Relaxed structures from a DFT study of O on C's site near the interface of SiO2 on the polar faces of 4H-SiC

They can include metastable forms and reference structures, such as a clean host or a free molecule. Learned potentials proposed many of the starting structures, and made any amorphous part.

A periodic cell (C90H8O64Si120, charge -1, net moment 1 μB), relaxed in r2SCAN:
282
Lattice="11.0972 0 0 -0.4268 11.089 0 -0.8096 0.6209 25.9901" pbc="T T T"
C 4.109 4.647 0.405
Si 0.617 3.755 0.505
C 4.94 1.669 0.644
C 1.913 2.408 0.61
C 3.206 7.699 0.566
C 9.954 3.074 0.682
Si 2.748 5.899 0.663
C 6.174 6.889 0.694
C 8.294 9.055 0.715
C 2.321 10.601 0.736
C 10.852 0.155 0.754
C 7.938 1.052 0.781
C 7.038 3.93 0.811
C 9.262 6.062 0.804
C 0.202 8.322 0.825
C 5.315 9.844 0.794
C 1.134 5.42 0.983
Si 3.613 2.955 1.199
Si 5.728 5.16 1.291
Si 7.901 7.325 1.327
Si 4.883 8.11 1.328
Si 1.915 8.849 1.328
Si 7.04 10.343 1.294
Si 1.456 0.734 1.353
Si 6.59 2.213 1.378
Si 8.765 4.34 1.395
Si 10.004 9.536 1.382
Si 4.035 11.076 1.355
Si 9.647 1.428 1.476
Si -0.132 6.588 1.459
C 3.597 2.982 3.149
C 1.471 0.707 3.243
C 5.68 5.154 3.201
C 7.891 7.338 3.225
C 4.857 8.085 3.223
C 1.924 8.8 3.236
C 7.032 10.332 3.209
C 4.029 11.08 3.242
C 9.605 1.435 3.321
C 6.583 2.19 3.26
C 0.623 3.663 3.342
C 8.735 4.389 3.273
C -0.203 6.608 3.332
C 10.005 9.558 3.266
O 2.761 5.906 3.552
Si 3.168 1.232 3.848
Si 5.293 3.423 3.845
Si 6.595 8.582 3.838
Si 6.167 0.461 3.867
Si 0.225 1.98 3.9
Si 8.302 2.67 3.894
Si 2.27 4.097 3.884
Si 10.47 4.853 3.894
Si 7.433 5.623 3.855
Si 4.484 6.389 3.907
Si 1.457 7.133 3.946
Si 9.597 7.834 3.901
Si 3.608 9.346 3.865
Si 0.624 10.057 3.873
Si 8.735 10.795 3.895
C 6.587 8.589 5.745
C 6.167 0.444 5.765
C 3.181 1.206 5.764
C 0.193 1.91 5.808
C 8.297 2.66 5.783
C 5.307 3.411 5.757
C 2.354 4.153 5.783
C 10.429 4.89 5.801
C 7.435 5.622 5.756
C 4.458 6.377 5.778
C 1.486 7.111 5.806
C 9.576 7.842 5.79
C 3.606 9.332 5.771
C 0.625 10.059 5.779
C 8.723 10.786 5.784
Si 1.474 0.701 6.408
Si 9.583 1.422 6.394
Si 6.587 2.167 6.383
Si 3.612 2.919 6.41
Si 0.628 3.65 6.38
Si 8.728 4.391 6.385
Si 5.734 5.135 6.385
Si 2.761 5.868 6.423
Si -0.235 6.606 6.401
Si 7.861 7.353 6.374
Si 4.888 8.103 6.395
Si 1.905 8.837 6.415
Si 10.009 9.564 6.404
Si 7.016 10.306 6.397
Si 4.033 11.058 6.396
C 1.481 0.696 8.309
C 9.575 1.417 8.276
C 6.581 2.152 8.275
C 3.616 2.908 8.313
C 0.641 3.652 8.277
C 8.726 4.381 8.272
C 5.727 5.134 8.27
C 2.759 5.869 8.318
C -0.216 6.61 8.279
C 7.861 7.356 8.257
C 4.887 8.093 8.291
C 1.909 8.829 8.306
C 10.013 9.564 8.297
C 7.015 10.304 8.299
C 4.034 11.047 8.302
Si 9.16 6.136 8.848
Si 7.875 0.943 8.928
Si 1.907 2.426 8.938
Si 10.038 3.131 8.867
Si 6.994 3.88 8.858
Si 4.034 4.631 8.941
Si 1.048 5.368 8.931
Si 6.164 6.856 8.907
Si 3.188 7.595 8.94
Si 0.197 8.328 8.92
Si 8.298 9.071 8.914
Si 5.31 9.812 8.937
Si 2.332 10.553 8.934
Si -0.663 11.294 8.921
Si 4.885 1.675 8.955
C 10.05 3.114 10.734
C 6.985 3.867 10.714
C 9.16 6.138 10.701
C 7.879 0.942 10.846
C 1.051 5.363 10.845
C 6.166 6.849 10.809
C 3.194 7.591 10.847
C 0.194 8.318 10.814
C 8.298 9.065 10.815
C 5.311 9.805 10.846
C 2.328 10.547 10.826
C -0.666 11.295 10.821
C 4.883 1.669 10.888
C 1.908 2.43 10.852
C 4.039 4.629 10.851
Si 8.732 4.373 11.127
Si 1.473 0.696 11.431
Si 5.772 5.111 11.413
Si -0.258 6.581 11.418
Si 7.882 7.319 11.409
Si 1.897 8.821 11.44
Si 10.014 9.564 11.417
Si 9.588 1.445 11.473
Si 6.607 2.181 11.472
Si 3.603 2.918 11.518
Si 0.603 3.64 11.476
Si 2.765 5.864 11.475
Si 4.903 8.081 11.483
Si 7.023 10.298 11.457
Si 4.022 11.018 11.496
C 8.74 4.353 12.853
C 1.477 0.692 13.293
C 5.817 5.094 13.297
C -0.284 6.549 13.322
C 7.902 7.286 13.308
C 1.879 8.812 13.317
C 10.016 9.574 13.29
C 7.025 10.291 13.348
C 6.621 2.188 13.411
C 0.566 3.639 13.435
C 2.785 5.875 13.384
C 4.921 8.069 13.43
C 4.019 10.994 13.419
C 9.585 1.467 13.462
C 3.585 2.932 13.484
Si 7.638 5.454 13.826
Si 8.357 2.893 13.912
Si 10.197 4.808 13.878
Si 4.557 6.313 13.947
Si 1.421 7.088 13.919
Si 9.598 7.829 13.869
Si 0.618 10.058 13.909
Si 6.17 0.434 13.975
Si 3.164 1.159 13.988
Si 0.228 1.887 14.021
Si 5.349 3.424 13.985
Si 6.664 8.539 13.986
Si 8.73 10.79 13.959
Si 2.252 4.206 14.053
Si 3.558 9.231 14.05
C 8.721 4.424 15.178
H 1.256 7.163 15.365
O 9.544 7.956 15.502
O 6.053 0.401 15.59
O 2.961 1.032 15.624
O 5.509 3.63 15.621
O 4.798 6.175 15.579
O 6.991 8.569 15.622
O 0.671 10.217 15.559
O 8.733 10.525 15.594
O 0.437 1.668 15.686
O 2.011 4.478 15.671
O 3.33 8.955 15.671
Si 8.489 9.011 16.157
Si 1.535 0.546 16.252
H 8.702 4.464 16.264
Si 5.194 4.923 16.544
Si 6.242 0.701 17.147
H 10.414 1.724 17.1
Si 2.407 5.134 17.102
O 2.436 6.749 17.102
Si 3.089 8.238 17.12
O 7.461 1.746 17.298
O 3.889 4.587 17.437
O 6.29 5.276 17.673
O 8.761 8.934 17.724
O 4.908 1.392 17.762
O 4.559 8.141 17.774
O 10.02 1.472 17.948
O 6.121 10.358 17.857
O 1.218 11.481 17.853
O 2.114 9.094 18.087
O 1.495 4.56 18.304
Si 8.612 2.096 18.379
O 8.724 3.719 18.507
Si 5.596 9.027 18.626
O 8.955 6.428 18.674
Si 8.4 7.934 18.938
Si 1.48 10.3 18.964
Si 4.578 2.174 19.145
O 6.787 8.021 19.052
O 3.016 2.564 19.218
Si 5.905 5.004 19.268
O 5.514 3.444 19.398
Si 8.722 5.024 19.47
Si 1.903 3.658 19.603
O 0.075 9.956 19.674
O 8.156 1.375 19.756
H 4.857 5.89 19.763
O 4.843 9.531 19.945
O 0.551 2.92 20.104
O 7.257 5.185 20.142
O 2.504 10.648 20.19
O 4.965 1.139 20.315
O 9.067 8.501 20.279
O 9.839 4.801 20.606
Si 4.064 10.73 20.674
O 2.471 4.603 20.816
Si -0.998 9.609 20.837
Si -0.475 3.515 21.222
Si 8.677 1.095 21.26
O 9.241 10.9 21.304
O 9.564 2.394 21.662
O 1.064 6.616 21.743
Si 1.687 5.166 22.132
O -0.239 8.929 22.095
O 7.356 0.886 22.189
O 4.555 10.588 22.207
O 0.48 4.096 22.398
Si 0.199 7.531 22.77
Si 5.637 11.466 23.057
O 9.982 6.664 23.189
O 2.589 5.404 23.451
O 5.199 1.491 23.793
O 8.377 4.417 23.985
O 1.197 7.849 24.018
O 4.284 3.692 24.186
O 5.105 6.051 24.244
O 3.985 8.274 24.244
O 2.3 10.146 24.235
O 2.666 1.619 24.345
O 9.55 2.018 24.273
Si 9.472 5.632 24.337
O 6.753 8.223 24.315
O 8.751 10.365 24.345
O 6.191 10.615 24.294
O -0.014 11.403 24.304
Si 3.768 5.151 24.543
Si 4.131 2.208 24.745
Si 2.463 8.613 24.709
O -0.361 4.76 24.847
Si 5.344 7.551 24.815
Si 7.361 9.669 24.858
Si 1.49 11.375 24.878
Si 9.601 11.681 24.883
Si 8.565 3.117 24.981
O 7.257 2.132 25.349
O 8.721 6.674 25.356
H 1.257 2.815 25.532
H 6.258 4.539 25.706
H -0.643 8.866 25.721
H 4.487 10.469 25.69

A periodic cell (C90H8O64Si120, charge +2), relaxed in r2SCAN:
282
Lattice="11.0972 0 0 -0.4268 11.089 0 -0.8096 0.6209 25.9901" pbc="T T T"
Si 0.59 3.616 0.43
C 1.917 2.306 0.526
C 4.046 4.594 0.536
C 4.927 1.579 0.636
C 9.954 2.98 0.636
C 10.847 0.052 0.716
C 7.922 0.975 0.735
C 6.161 6.814 0.711
C 3.1 7.478 0.727
C 8.267 8.983 0.687
C 2.302 10.491 0.742
C 7.023 3.848 0.79
C 9.228 5.994 0.792
C 0.188 8.159 0.836
C 5.27 9.744 0.772
Si 3.612 2.847 1.183
Si 1.448 0.642 1.291
Si 5.749 5.097 1.303
Si 2.747 5.703 1.295
Si 7.876 7.279 1.333
Si 4.865 8.017 1.337
Si 7.012 10.271 1.26
Si 4.018 10.995 1.345
Si 9.632 1.332 1.42
Si 6.582 2.134 1.353
Si 8.754 4.267 1.355
Si 1.869 8.766 1.356
Si 9.977 9.444 1.355
Si -0.21 6.463 1.556
C 1.007 4.916 1.653
C 3.625 2.935 3.135
C 0.765 4.042 3.119
C 1.48 0.744 3.183
C 6.601 2.166 3.235
C 8.776 4.385 3.242
C 5.75 5.122 3.207
O 3.003 5.788 3.229
C 7.874 7.339 3.226
C 4.862 8.073 3.225
C 1.902 8.844 3.247
C 9.992 9.575 3.243
C 7.033 10.331 3.18
C 4.033 11.047 3.229
C 9.624 1.457 3.262
C -0.28 6.684 3.38
Si 3.195 1.208 3.841
Si 0.24 2.022 3.779
Si 6.6 8.6 3.843
Si 6.175 0.449 3.862
Si 8.313 2.671 3.875
Si 5.333 3.395 3.851
Si 2.417 4.141 3.884
Si 10.444 4.949 3.941
Si 7.474 5.614 3.861
Si 4.581 6.377 3.899
Si 9.525 7.903 3.933
Si 3.615 9.338 3.892
Si 0.588 10.123 3.873
Si 8.734 10.815 3.877
Si 1.278 7.331 4.028
C 6.178 0.454 5.748
C 3.198 1.22 5.74
C 0.227 1.999 5.696
C 5.327 3.416 5.743
C 2.379 4.187 5.739
C 7.457 5.636 5.748
C 4.469 6.385 5.745
C 6.598 8.607 5.737
C 8.307 2.678 5.752
C 10.448 4.903 5.794
C 1.49 7.134 5.802
C 9.575 7.874 5.799
C 3.615 9.345 5.771
C 0.624 10.098 5.761
C 8.737 10.817 5.756
Si 1.49 0.746 6.382
Si 9.6 1.46 6.36
Si 6.604 2.172 6.385
Si 3.642 2.928 6.41
Si 0.652 3.69 6.389
Si 8.731 4.398 6.395
Si 5.754 5.138 6.389
Si 2.785 5.896 6.419
Si -0.247 6.629 6.425
Si 7.863 7.372 6.393
Si 4.901 8.122 6.402
Si 1.92 8.888 6.432
Si 10.01 9.6 6.419
Si 7.03 10.327 6.401
Si 4.051 11.076 6.403
C 9.602 1.446 8.234
C 1.485 0.732 8.271
C 6.598 2.171 8.259
C 3.628 2.931 8.291
C 0.662 3.679 8.255
C 8.741 4.402 8.257
C 5.739 5.155 8.255
C 2.77 5.894 8.29
C -0.208 6.633 8.273
C 7.868 7.377 8.254
C 4.898 8.111 8.278
C 1.913 8.853 8.295
C 10.021 9.591 8.289
C 7.03 10.327 8.285
C 4.046 11.07 8.288
Si -0.225 0.233 8.919
Si 7.896 0.966 8.921
Si 1.923 2.45 8.94
Si 10.054 3.154 8.863
Si 7.006 3.899 8.86
Si 4.048 4.652 8.942
Si 1.062 5.394 8.936
Si 9.164 6.158 8.857
Si 6.174 6.876 8.917
Si 3.2 7.62 8.943
Si 0.202 8.357 8.929
Si 8.307 9.094 8.924
Si 5.323 9.835 8.94
Si 2.34 10.584 8.929
Si 4.901 1.697 8.958
C 10.065 3.139 10.718
C 6.997 3.89 10.702
C 9.171 6.161 10.694
C 7.896 0.966 10.828
C 1.92 2.454 10.837
C 4.049 4.653 10.836
C 1.064 5.387 10.832
C 6.176 6.872 10.802
C 3.204 7.614 10.835
C 0.203 8.341 10.806
C 8.308 9.088 10.808
C 5.322 9.828 10.835
C 2.336 10.573 10.808
C -0.655 11.322 10.804
C 4.895 1.694 10.875
Si 8.745 4.395 11.128
Si 1.483 0.721 11.431
Si 5.784 5.134 11.416
Si -0.247 6.604 11.424
Si 7.892 7.342 11.416
Si 1.907 8.846 11.441
Si 10.024 9.59 11.419
Si 9.601 1.469 11.476
Si 6.621 2.204 11.473
Si 3.614 2.942 11.522
Si 0.616 3.664 11.48
Si 2.777 5.888 11.48
Si 4.914 8.104 11.49
Si 7.035 10.323 11.46
Si 4.032 11.042 11.498
C 8.752 4.375 12.849
C 1.489 0.717 13.282
C 5.829 5.117 13.289
C -0.272 6.573 13.317
C 7.913 7.309 13.304
C 1.89 8.837 13.309
C 10.028 9.6 13.282
C 7.035 10.317 13.342
C 9.598 1.491 13.449
C 6.633 2.211 13.4
C 0.578 3.663 13.425
C 2.796 5.898 13.378
C 4.932 8.093 13.423
C 4.029 11.018 13.41
C 3.596 2.956 13.476
Si 7.649 5.476 13.825
Si 8.368 2.916 13.91
Si 10.209 4.831 13.878
Si 1.433 7.113 13.921
Si 9.609 7.855 13.871
Si 0.629 10.084 13.908
Si 6.179 0.46 13.98
Si 3.174 1.182 13.988
Si 0.24 1.911 14.02
Si 5.361 3.447 13.985
Si 4.569 6.335 13.95
Si 6.676 8.565 13.989
Si 8.741 10.815 13.958
Si 2.261 4.231 14.061
Si 3.569 9.253 14.056
C 8.732 4.445 15.174
H 1.268 7.189 15.366
O 9.555 7.985 15.498
O 6.052 0.439 15.589
O 2.968 1.056 15.618
O 5.526 3.653 15.614
O 4.813 6.194 15.575
O 7.005 8.597 15.617
O 0.681 10.245 15.55
O 8.746 10.553 15.588
O 0.447 1.693 15.676
O 2.01 4.503 15.673
O 3.341 8.967 15.667
Si 8.503 9.041 16.162
Si 1.542 0.572 16.253
H 8.711 4.485 16.259
Si 5.204 4.941 16.547
H 10.426 1.765 17.119
Si 2.415 5.152 17.113
O 2.449 6.766 17.1
Si 3.095 8.258 17.126
Si 6.242 0.731 17.154
O 7.463 1.775 17.299
O 3.897 4.594 17.428
O 6.298 5.299 17.675
O 8.778 8.967 17.727
O 4.909 1.419 17.778
O 4.559 8.175 17.793
O 6.122 10.385 17.854
O 1.218 11.51 17.853
O 10.026 1.503 17.96
O 2.107 9.117 18.077
O 1.515 4.584 18.331
Si 8.614 2.127 18.378
O 8.729 3.748 18.517
Si 5.608 9.057 18.635
O 8.972 6.462 18.679
Si 8.413 7.965 18.941
Si 1.488 10.325 18.958
O 6.801 8.051 19.054
Si 4.593 2.205 19.163
O 3.031 2.596 19.268
Si 5.913 5.035 19.27
O 5.531 3.473 19.411
Si 8.725 5.059 19.47
Si 1.911 3.684 19.633
O 0.096 9.982 19.7
O 8.159 1.398 19.758
H 4.858 5.918 19.761
O 4.883 9.564 19.975
O 7.263 5.225 20.148
O 0.561 2.951 20.153
O 2.521 10.674 20.178
O 4.987 1.168 20.337
O 9.078 8.533 20.291
O 9.838 4.837 20.618
Si 4.072 10.758 20.668
Si -0.99 9.643 20.843
O 2.451 4.631 20.872
Si -0.492 3.549 21.236
Si 8.685 1.12 21.251
O 9.263 10.937 21.33
O 9.544 2.431 21.687
O 1.03 6.656 21.772
O -0.257 8.965 22.139
O 7.377 0.887 22.21
Si 1.644 5.2 22.155
O 4.515 10.626 22.232
O 0.426 4.146 22.459
Si 0.117 7.538 22.767
Si 5.635 11.487 23.034
O 9.875 6.675 23.138
O 2.514 5.484 23.509
O 5.255 1.575 23.776
O 8.489 4.373 23.999
O 1.003 7.712 24.15
O 2.702 1.396 24.323
O 9.598 1.951 24.262
O 4.006 3.634 24.259
Si 9.45 5.683 24.324
O 5.087 5.902 24.339
O 3.845 8.027 24.347
O 6.642 8.179 24.295
O 8.707 10.282 24.322
O 6.145 10.608 24.296
O -0.02 11.262 24.299
O 2.259 9.91 24.363
Si 3.654 5.135 24.591
Si 4.096 2.121 24.722
Si 5.293 7.437 24.831
Si 2.329 8.367 24.81
Si 7.293 9.617 24.814
Si 9.59 11.576 24.832
Si 8.577 3.029 24.933
Si 1.479 11.203 24.875
O -0.285 5.082 25.007
O 7.275 2.057 25.314
O 8.66 6.695 25.351
H 1.302 2.695 25.457
H 6.233 4.474 25.684
H -0.646 8.714 25.732
H 4.436 10.373 25.667

A periodic cell (C90H8O64Si120), relaxed in r2SCAN:
282
Lattice="11.0972 0 0 -0.4268 11.089 0 -0.8096 0.6209 25.9901" pbc="T T T"
C 4.125 4.621 0.38
C 3.224 7.689 0.508
C 7.988 1.062 0.727
C 4.94 1.668 0.651
C 7.073 3.895 0.748
C 6.19 6.877 0.661
C 8.304 9.036 0.694
C 10.872 0.116 0.764
C 1.901 2.389 0.768
C 10.052 3.067 0.79
C 1.061 5.327 0.771
C 9.23 6.069 0.82
C 0.208 8.286 0.802
C 5.335 9.859 0.76
C 2.339 10.559 0.755
Si 2.909 5.908 0.959
Si 3.629 2.941 1.226
Si 5.779 5.133 1.24
Si 6.612 2.19 1.34
Si 7.885 7.327 1.341
Si 4.917 8.124 1.28
Si 1.927 8.796 1.325
Si 7.063 10.341 1.258
Si 1.479 0.661 1.383
Si 0.642 3.593 1.406
Si 8.767 4.321 1.387
Si 10.008 9.501 1.376
Si 4.047 11.066 1.358
Si 9.657 1.376 1.495
Si -0.184 6.589 1.458
O 3.334 6.008 2.576
C 6.579 2.162 3.228
C 3.572 3.015 3.175
C 5.784 5.111 3.157
C 7.882 7.327 3.225
C 4.921 8.124 3.178
C 1.93 8.688 3.235
C 7.048 10.329 3.182
C 4.021 11.059 3.236
C 1.476 0.649 3.263
C 9.599 1.386 3.33
C 0.587 3.595 3.279
C 8.73 4.346 3.26
C -0.252 6.552 3.305
C 10.013 9.515 3.259
Si 4.553 6.382 3.696
Si 5.293 3.414 3.833
Si 7.459 5.596 3.845
Si 6.613 8.595 3.822
Si 6.166 0.436 3.853
Si 3.171 1.227 3.856
Si 0.205 1.879 3.928
Si 8.287 2.629 3.889
Si 10.417 4.827 3.902
Si 9.58 7.804 3.892
Si 3.603 9.3 3.854
Si 0.643 9.977 3.879
Si 8.735 10.752 3.896
Si 2.209 4.237 3.951
Si 1.449 6.907 3.981
C 4.406 6.334 5.637
C 6.158 0.416 5.748
C 5.293 3.38 5.738
C 7.425 5.596 5.739
C 6.576 8.564 5.726
C 3.172 1.177 5.761
C 0.184 1.89 5.803
C 8.282 2.629 5.771
C 2.309 4.1 5.824
C 10.424 4.845 5.785
C 1.449 7.083 5.839
C 9.567 7.805 5.776
C 3.589 9.303 5.752
C 0.614 10.024 5.776
C 8.714 10.75 5.779
Si 5.702 5.112 6.334
Si 4.861 8.061 6.342
Si 1.47 0.666 6.406
Si 9.563 1.39 6.392
Si 6.569 2.138 6.376
Si 3.599 2.884 6.41
Si 0.607 3.615 6.42
Si 8.707 4.358 6.381
Si 2.733 5.839 6.399
Si -0.252 6.575 6.41
Si 7.847 7.327 6.364
Si 1.891 8.803 6.414
Si 10 9.528 6.403
Si 7.002 10.276 6.394
Si 4.024 11.025 6.386
C 5.702 5.117 8.229
C 7.844 7.332 8.242
C 4.867 8.056 8.249
C 1.465 0.67 8.299
C 9.559 1.39 8.266
C 6.564 2.127 8.262
C 3.603 2.881 8.306
C 0.617 3.625 8.289
C 8.709 4.357 8.258
C 2.749 5.843 8.297
C -0.24 6.578 8.277
C 1.894 8.803 8.3
C 9.997 9.535 8.289
C 6.999 10.278 8.287
C 4.019 11.02 8.287
Si 6.969 3.861 8.838
Si 9.138 6.112 8.847
Si 7.856 0.917 8.921
Si 1.893 2.4 8.94
Si 10.014 3.105 8.871
Si 4.018 4.608 8.929
Si 1.035 5.346 8.928
Si 6.144 6.831 8.888
Si 3.174 7.567 8.928
Si 0.182 8.302 8.918
Si 8.281 9.045 8.91
Si 5.291 9.779 8.917
Si 2.318 10.526 8.93
Si -0.679 11.266 8.918
Si 4.869 1.648 8.95
C 10.028 3.095 10.73
C 6.963 3.851 10.694
C 9.14 6.119 10.694
C 7.86 0.922 10.834
C 1.89 2.409 10.845
C 4.022 4.609 10.837
C 1.034 5.344 10.837
C 6.147 6.83 10.79
C 3.177 7.57 10.834
C 0.176 8.297 10.807
C 8.279 9.045 10.806
C 5.292 9.781 10.827
C 2.311 10.527 10.818
C -0.685 11.275 10.812
C 4.865 1.648 10.879
Si 8.709 4.354 11.121
Si 1.455 0.675 11.426
Si 5.753 5.094 11.403
Si -0.277 6.562 11.415
Si 7.861 7.3 11.403
Si 1.88 8.801 11.434
Si 9.996 9.543 11.413
Si 7.002 10.278 11.449
Si 9.568 1.425 11.468
Si 6.588 2.164 11.462
Si 3.585 2.9 11.512
Si 0.585 3.621 11.472
Si 2.748 5.845 11.469
Si 4.885 8.06 11.474
Si 4.007 10.996 11.49
C 8.717 4.338 12.845
C 1.459 0.677 13.283
C 5.798 5.081 13.285
C -0.304 6.534 13.318
C 7.881 7.272 13.302
C 1.861 8.796 13.31
C 9.998 9.559 13.284
C 7.004 10.279 13.339
C 9.566 1.452 13.449
C 6.602 2.177 13.397
C 0.546 3.626 13.425
C 2.766 5.86 13.375
C 4.902 8.055 13.419
C 4.004 10.979 13.413
C 3.567 2.92 13.474
Si 7.617 5.439 13.82
Si 8.337 2.879 13.903
Si 10.176 4.793 13.871
Si 4.537 6.299 13.939
Si 1.403 7.073 13.915
Si 9.577 7.815 13.867
Si 0.601 10.045 13.905
Si 8.711 10.778 13.947
Si 6.153 0.427 13.975
Si 3.148 1.146 13.975
Si 0.209 1.874 14.011
Si 5.33 3.412 13.977
Si 6.644 8.528 13.981
Si 3.54 9.216 14.046
Si 2.231 4.194 14.053
C 8.7 4.408 15.17
H 1.243 7.148 15.362
O 9.518 7.949 15.499
O 6.049 0.428 15.592
O 2.947 1.028 15.608
O 5.491 3.623 15.611
O 4.774 6.164 15.57
O 6.969 8.567 15.615
O 0.656 10.213 15.553
O 8.714 10.523 15.581
O 0.417 1.662 15.673
O 1.981 4.478 15.669
O 3.311 8.942 15.665
Si 1.521 0.547 16.237
Si 8.467 9.012 16.15
H 8.682 4.449 16.256
Si 5.169 4.913 16.537
H 10.387 1.742 17.101
Si 2.381 5.13 17.106
O 2.422 6.747 17.111
Si 3.067 8.241 17.123
Si 6.214 0.741 17.154
O 7.435 1.783 17.324
O 3.862 4.571 17.427
O 6.262 5.279 17.665
O 8.738 8.963 17.718
O 4.874 1.443 17.751
O 4.534 8.168 17.786
O 1.221 11.508 17.837
O 6.075 10.399 17.873
O 10.001 1.52 17.961
O 2.086 9.105 18.08
O 1.471 4.564 18.318
Si 8.595 2.153 18.389
O 8.72 3.775 18.517
Si 5.566 9.058 18.638
O 8.939 6.482 18.707
Si 1.469 10.327 18.948
Si 8.377 7.987 18.95
Si 4.541 2.207 19.145
O 6.765 8.058 19.057
O 2.974 2.581 19.262
Si 5.872 5.033 19.262
O 5.47 3.478 19.416
Si 8.695 5.074 19.487
Si 1.865 3.683 19.635
O 0.043 10.024 19.635
H 4.826 5.931 19.74
O 8.147 1.462 19.785
O 4.829 9.546 19.975
O 7.22 5.219 20.141
O 0.513 2.986 20.194
O 2.488 10.664 20.186
O 4.952 1.159 20.297
O 9.033 8.591 20.285
O 9.796 4.87 20.647
Si 4.047 10.759 20.675
O 2.438 4.638 20.842
Si 10.08 9.701 20.81
Si 8.66 1.175 21.285
Si -0.519 3.604 21.296
O 9.244 10.992 21.312
O 9.517 2.481 21.739
O 1.075 6.7 21.714
Si 1.67 5.247 22.138
O -0.217 9.036 22.052
O 7.342 0.944 22.218
O 4.531 10.654 22.218
O 0.425 4.228 22.482
Si 0.244 7.655 22.724
Si 5.628 11.501 23.073
O 10.037 6.812 23.224
O 2.586 5.494 23.449
O 5.211 1.497 23.889
O 1.238 7.963 23.968
O 4.221 3.689 24.144
O 8.912 4.479 24.107
O 5.129 6.021 24.241
O 4.019 8.251 24.203
O 9.809 2.046 24.324
O 6.757 8.236 24.262
O 2.443 10.205 24.266
O 8.747 10.387 24.328
O 6.195 10.624 24.291
O 0.027 11.243 24.331
O 2.606 1.657 24.394
Si 3.758 5.159 24.52
Si 9.665 5.894 24.492
Si 2.52 8.647 24.676
Si 4.089 2.226 24.755
Si 5.373 7.534 24.774
Si 7.364 9.668 24.829
Si 1.524 11.356 24.898
Si 9.663 11.636 24.89
Si 8.845 3.139 25.05
O 7.484 2.162 25.318
O -0.018 5.699 25.317
O 8.606 6.767 25.364
H 6.308 4.482 25.644
H 0.991 3.023 25.665
H -0.637 8.845 25.697
H 4.495 10.517 25.658
